Calculated properties

Q: What does DLPNO-CCSD(T)/CBS//B3LYP-D4 plus ωB97M-V/SMD solvation give for the reaction between H2O and Hf(OH)3(OHf(OH)3) in water yielding two equivalents of Hf(OH)4 (undissociated species, c = 1 mol/L, pure H2O as implicit solvent only) (remark: checked against only a few measurements)?
A: The Gibbs energy of reaction at 25 °C is 12.6 kJ/mol.

Q: What does PBE0-D3(BJ)/SMD//B3LYP-D4 give for the aqueous reaction HF + H16OSi10 (SMILES O[SiH]1[SiH]2[SiH2][SiH]3[SiH2][SiH]([SiH2]2)[SiH2][SiH]1[SiH2]3) → H17FOSi10 (SMILES O[SiH](F)[SiH]1[SiH2][SiH]2[SiH2][SiH2][SiH2][SiH]([SiH2]2)[SiH2]1) (undissociated molecules at 1 mol/L in pure water, no explicit solvent) (remark: checked against only a few measurements; the continuum hydrates HF too weakly)?
A: The Gibbs energy of reaction at 25 °C is -69.3 kJ/mol.

Q: What does DLPNO-CCSD(T)/CBS//B3LYP-D4 plus ωB97M-V/SMD solvation give for the formation of SiH3(OH) and SiCl(OH)(OSiH3)2 from HCl and Si(OH)(OSiH3)3 in aqueous solution (undissociated species, c = 1 mol/L, pure H2O as implicit solvent only) (remark: checked against only a few measurements)?
A: The Gibbs energy of reaction at 25 °C is 18.9 kJ/mol.

Task: estimate the ωB97M-V/SMD//B3LYP-D4 result for the formation of SiH3(NH2) and SiFCl(NH2)2 from HCl and SiF(NH2)2(NHSiH3) in aqueous solution (undissociated species, c = 1 mol/L, pure H2O as implicit solvent only) (remark: checked against only a few measurements).
Answer: Gibbs energy of reaction at 25 °C -33.0 kJ/mol and electronic energy of reaction -31.4 kJ/mol

Task: estimate the LC-ωPBE-D3(BJ)/SMD//B3LYP-D4 result for the formation of SiH3(NH2) and Si(OH)3(OOH) from H2O2 and Si(OH)3(NHSiH3) in aqueous solution (undissociated species, c = 1 mol/L, pure H2O as implicit solvent only) (remark: checked against only a few measurements).
Answer: Gibbs energy of reaction at 25 °C -7.4 kJ/mol

Task: estimate the ωB97M-V/C-PCM//B3LYP-D4 result for the aqueous reaction NH3 + SiH2(SiH3)2 → SiH(NH2)(SiH3)2 + H2 (undissociated molecules at 1 mol/L in pure water, no explicit solvent) (remark: checked against only a few measurements).
Answer: Gibbs energy of reaction at 25 °C -7.8 kJ/mol

Task: estimate the PBE0-D3(BJ)/SMD//B3LYP-D4 result for the aqueous reaction HF + H8Si4 (SMILES [SiH2]1[SiH2][SiH2][SiH2]1) → SiH2F(SiH2SiH2SiH3) (undissociated species, c = 1 mol/L, pure H2O as implicit solvent only) (remark: checked against only a few measurements; the continuum hydrates HF too weakly).
Answer: Gibbs energy of reaction at 25 °C -109.4 kJ/mol

Q: What does ωB97M-V/C-PCM//B3LYP-D4 give for the aqueous reaction H4O6Si4 (SMILES O1[SiH]2O[SiH]3O[SiH]1O[SiH](O2)O3) + H3PO4 → H7O10PSi4 (SMILES O=P(O)(O)O[SiH]1O[SiH]2O[SiH](O)O[SiH](O2)O1) (undissociated molecules at 1 mol/L in pure water, no explicit solvent) (remark: checked against only a few measurements)?
A: The Gibbs energy of reaction at 25 °C is -53.1 kJ/mol.

Q: What does LC-ωPBE-D3(BJ)/SMD//B3LYP-D4 give for the formation of H2SO4 and SiH(OH)(SiH3)2 from S(O)2(OH)(OOH) and SiH2(SiH3)2 in aqueous solution (undissociated species, c = 1 mol/L, pure H2O as implicit solvent only) (remark: checked against only a few measurements)?
A: The Gibbs energy of reaction at 25 °C is -425.1 kJ/mol.

Q: What does ωB97M-V/C-PCM//B3LYP-D4 give for the aqueous reaction H2O2 + SiH(SiH3)2(SiH2OH) → H2O + SiH(SiH3)2(OSiH2OH) (undissociated molecules at 1 mol/L in pure water, no explicit solvent) (remark: checked against only a few measurements)?
A: The Gibbs energy of reaction at 25 °C is -513.3 kJ/mol.

Task: estimate the ωB97M-V/SMD//B3LYP-D4 result for the formation of SiH3(NH2) and Si(OH)(NH2)3 from Si(NH2)3(NHSiH3) and H2O in aqueous solution (undissociated species, c = 1 mol/L, pure H2O as implicit solvent only) (remark: checked against only a few measurements).
Answer: Gibbs energy of reaction at 25 °C -40.0 kJ/mol and electronic energy of reaction -24.2 kJ/mol

Task: estimate the PBE0-D3(BJ)/SMD//B3LYP-D4 result for the aqueous reaction H2O + H4O6Si2 (SMILES O[Si]1(O)O[Si](O)(O)O1) → Si(OH)3(OSi(OH)3) (undissociated molecules at 1 mol/L in pure water, no explicit solvent) (remark: checked against only a few measurements).
Answer: Gibbs energy of reaction at 25 °C -73.6 kJ/mol

Task: estimate the r²SCAN-D4/SMD//B3LYP-D4 result for the aqueous reaction H2SO4 + Ge(OH)3(OGe(OH)3) → S(O)2(OH)(OGe(OH)3) + Ge(OH)4 (undissociated molecules at 1 mol/L in pure water, no explicit solvent) (remark: checked against only a few measurements).
Answer: Gibbs energy of reaction at 25 °C -1.1 kJ/mol

Q: What does ωB97M-V/C-PCM//B3LYP-D4 give for the formation of SiH2F(SiH3) and SiH4 from HF and SiH2(SiH3)2 in aqueous solution (undissociated species, c = 1 mol/L, pure H2O as implicit solvent only) (remark: checked against only a few measurements)?
A: The Gibbs energy of reaction at 25 °C is -106.2 kJ/mol.

Q: What does DLPNO-CCSD(T)/CBS//B3LYP-D4 plus ωB97M-V/SMD solvation give for the aqueous reaction HOOCCOOH + In(OH)2(OGa(OH)2(H2O))(H2O) → Ga(OH)2(OC(O)(C(O)(OH)))(H2O) + In(OH)3(H2O) (undissociated species, c = 1 mol/L, pure H2O as implicit solvent only) (remark: checked against only a few measurements)?
A: The Gibbs energy of reaction at 25 °C is 9.2 kJ/mol.

Task: estimate the PBE0-D3(BJ)/SMD//B3LYP-D4 result for the aqueous reaction H2O2 + Sn(OH)3(OSn(OH)3) → Sn(OH)3(OOH) + Sn(OH)4 (undissociated molecules at 1 mol/L in pure water, no explicit solvent) (remark: checked against only a few measurements).
Answer: Gibbs energy of reaction at 25 °C 9.1 kJ/mol

Task: estimate the ωB97M-V/SMD//B3LYP-D4 result for the conversion of HF + P(O)(OH)2(OB(OH)2) to H3PO4 + BF(OH)2 in water (undissociated species, c = 1 mol/L, pure H2O as implicit solvent only) (remark: ωB97M-V favors borates' fluorination far too much, to judge by measurements; the continuum hydrates HF too weakly).
Answer: Gibbs energy of reaction at 25 °C -31.6 kJ/mol and electronic energy of reaction -22.6 kJ/mol

Task: estimate the ωB97M-V/SMD//B3LYP-D4 result for the aqueous reaction HF + H14Si9 (SMILES [SiH2]1[SiH]2[SiH2][SiH]3[SiH2][SiH]1[SiH2][SiH]3[SiH2]2) → H15FSi9 (SMILES F[SiH]1[SiH2][SiH]2[SiH2][SiH]([SiH3])[SiH2][SiH]1[SiH2]2) (undissociated species, c = 1 mol/L, pure H2O as implicit solvent only) (remark: checked against only a few measurements; the continuum hydrates HF too weakly).
Answer: Gibbs energy of reaction at 25 °C -68.8 kJ/mol and electronic energy of reaction -97.0 kJ/mol

Q: What does LC-ωPBE-D3(BJ)/SMD//B3LYP-D4 give for the formation of Si(OH)3(CH2CH2CH2NH2) and SiH3(OH) from Si(OH)2(OSiH3)(CH2CH2CH2NH2) and H2O in aqueous solution (undissociated species, c = 1 mol/L, pure H2O as implicit solvent only) (remark: checked against only a few measurements)?
A: The Gibbs energy of reaction at 25 °C is 11.6 kJ/mol.

Task: estimate the LC-ωPBE-D3(BJ)/SMD//B3LYP-D4 result for the conversion of NH3 + Ta(O)(OH)2(OTa(O)(OH)2) to Ta(O)(OH)2(NH2) + Ta(O)(OH)3 in water (undissociated species, c = 1 mol/L, pure H2O as implicit solvent only) (remark: checked against only a few measurements).
Answer: Gibbs energy of reaction at 25 °C 62.2 kJ/mol

Task: estimate the LC-ωPBE-D3(BJ)/SMD//B3LYP-D4 result for the aqueous reaction NH3 + Ga(OH)2(NHGa(OH)2(H2O))(H2O) → Ga(OH)2(NH2)(H2O) + Ga(OH)2(NH2)(H2O) (undissociated molecules at 1 mol/L in pure water, no explicit solvent) (remark: checked against only a few measurements).
Answer: Gibbs energy of reaction at 25 °C -55.7 kJ/mol

Task: estimate the r²SCAN-D4/SMD//B3LYP-D4 result for the formation of H2O and GeHF(OH)(SiH3) from H2O2 and GeH2F(SiH3) in aqueous solution (undissociated species, c = 1 mol/L, pure H2O as implicit solvent only) (remark: checked against only a few measurements).
Answer: Gibbs energy of reaction at 25 °C -375.8 kJ/mol

Q: What does DLPNO-CCSD(T)/CBS//B3LYP-D4 plus ωB97M-V/SMD solvation give for the SiF(SiH3)3 + H3PO4 reaction leading to HF + Si(SiH3)3(OP(O)(OH)2) in an aqueous medium (undissociated species, c = 1 mol/L, pure H2O as implicit solvent only) (remark: checked against only a few measurements; the continuum hydrates HF too weakly)?
A: The Gibbs energy of reaction at 25 °C is 29.4 kJ/mol.

Q: What does LC-ωPBE-D3(BJ)/SMD//B3LYP-D4 give for the aqueous reaction H4F2O3Si3 (SMILES F[Si]1(F)O[SiH2]O[SiH2]O1) + H3PO4 → SiF2(OP(O)(OH)2)(OSiH2OSiH2OH) (undissociated species, c = 1 mol/L, pure H2O as implicit solvent only) (remark: checked against only a few measurements)?
A: The Gibbs energy of reaction at 25 °C is 9.5 kJ/mol.

Q: What does PBE0-D3(BJ)/SMD//B3LYP-D4 give for the formation of SiH2F(OH) and SbH3 from HF and SiH2(OH)(SbH2) in aqueous solution (undissociated species, c = 1 mol/L, pure H2O as implicit solvent only) (remark: checked against only a few measurements; the continuum hydrates HF too weakly)?
A: The Gibbs energy of reaction at 25 °C is -100.8 kJ/mol.

Task: estimate the DLPNO-CCSD(T)/CBS//B3LYP-D4 plus ωB97M-V/SMD solvation result for the aqueous reaction CH3C(O)OOH + SiF(OH)2(SiH3) → CH3COOH + SiF(OH)2(OSiH3) (undissociated molecules at 1 mol/L in pure water, no explicit solvent) (remark: checked against only a few measurements).
Answer: Gibbs energy of reaction at 25 °C -556.6 kJ/mol

Task: estimate the ωB97M-V/C-PCM//B3LYP-D4 result for the formation of SiH3F and SiH3(OH) from HF and SiH3(OSiH3) in aqueous solution (undissociated species, c = 1 mol/L, pure H2O as implicit solvent only) (remark: checked against only a few measurements).
Answer: Gibbs energy of reaction at 25 °C -22.6 kJ/mol

Q: What does PBE0-D3(BJ)/SMD//B3LYP-D4 give for the solution-phase reaction Ta(O)(OH)2(OTa(O)(OH)2) + CH3COOH = Ta(O)(OH)2(OC(O)(CH3)) + Ta(O)(OH)3 (as written, in water) (undissociated species, c = 1 mol/L, pure H2O as implicit solvent only) (remark: checked against only a few measurements)?
A: The Gibbs energy of reaction at 25 °C is 28.1 kJ/mol.

Q: What does ωB97M-V/C-PCM//B3LYP-D4 give for HF + In(OH)2(OGa(OH)2(H2O))(H2O) → GaF(OH)2(H2O) + In(OH)3(H2O) in aqueous solution (undissociated species, c = 1 mol/L, pure H2O as implicit solvent only) (remark: checked against only a few measurements)?
A: The Gibbs energy of reaction at 25 °C is 2.6 kJ/mol.

Task: estimate the r²SCAN-D4/SMD//B3LYP-D4 result for the aqueous reaction HF + B(OH)2(OB(OH)2) → BF(OH)2 + B(OH)3 (undissociated molecules at 1 mol/L in pure water, no explicit solvent) (remark: ωB97M-V favors borates' fluorination far too much, to judge by measurements; the continuum hydrates HF too weakly).
Answer: Gibbs energy of reaction at 25 °C -35.3 kJ/mol

Task: estimate the ωB97M-V/SMD//B3LYP-D4 result for the conversion of HBr + W(O)2(OH)(OW(O)2(OH)) to W(O)2Br(OH) + W(O)2(OH)2 in water (undissociated species, c = 1 mol/L, pure H2O as implicit solvent only) (remark: checked against only a few measurements).
Answer: Gibbs energy of reaction at 25 °C -2.3 kJ/mol and electronic energy of reaction -0.5 kJ/mol

Q: What does PBE0-D3(BJ)/SMD//B3LYP-D4 give for the aqueous reaction HF + [Si(OH)3(OIn(OH)3)]⁻ → Si(OH)4 + [InF(OH)3]⁻ (undissociated species, c = 1 mol/L, pure H2O as implicit solvent only) (remark: checked against only a few measurements; the continuum hydrates HF too weakly; continuum solvation is poor at so high a charge)?
A: The Gibbs energy of reaction at 25 °C is -26.5 kJ/mol.